First-principles data

* initially clean InP(110) after adsorption of 16.3 F atoms per nm², 1.47 nm² slab cell: r²SCAN+rVV10 (remark: a rebuilt layer, which a real surface needn't reach; from a provisional projection) mean P–In back-bond ICOHP on the unmodified surface (bonds that stay intact, surface P later lifted and bonded to 3 added F) -5.07 eV, post-modification average ICOHP of the intact back-bonds to In from a raised surface P coordinated to 3 added F -3.06 eV
* hydroxylated bixbyite In2O3(111), with 3.4 bridging OH per nm², after adsorbing 2.3 HCl per nm², 1.78 nm² cell: r²SCAN+rVV10 (remark: a rebuilt layer, which a real surface needn't reach; from a provisional projection) ⟨ICOHP⟩ of intact O–In back bonds, before modification, surface O sites taking up 1 added H -4.03 eV, mean ICOHP of the intact O–In back bonds after modification, for surface O bonded to 1 added H -2.77 eV